Computed values

dangling bond on an As atom back-bonded to one As, one Ga and one In, near the interface between Al₂O₃ and In₀.₅Ga₀.₅As(001) terminated by As, 1.4 Å into the In0.5Ga0.5As from interface 2, the lower As-terminated (001) face of In0.5Ga0.5As against Al2O3, total charge 0, reaction: among the atoms of As• + H2S, a step that forms As-S by r2SCAN+rVV10 (remark: one path at one site in one model; not checked against measurements) -> final-state energy relative to the isolated neutral dangling bond and gas-phase H₂S -0.85 eV
SiO2 on Si0.75Ge0.25(110) strained to Si, Si dangling bond (backed by three Si, a centre of the Pb family) near the interface, 0.9 Å into the Si0.75Ge0.25 from interface 1, total charge 0, reaction: Si• + H2S → Si-SH + H by RPBE (remark: one path at one site in one model; the bonds that change differ from those named; the released atom ends up bonded, not free; the products have a lower arrangement; not checked against measurements) -> final-state energy relative to the isolated neutral dangling bond and gas-phase H₂S 1.31 eV